Simulation summary

monoclinic Y2Na2B2TeO10 (space group P21/c), (010) surface by r2SCAN+rVV10 -> semilocal IP 5.78 eV, CBM depth below vacuum (semi-local functional) 1.88 eV
rhombohedral ZrMgO3 (space group R-3), (11-20) surface by r2SCAN+rVV10 -> semilocal IP 7.66 eV, CBM depth below vacuum (semi-local functional) 2.59 eV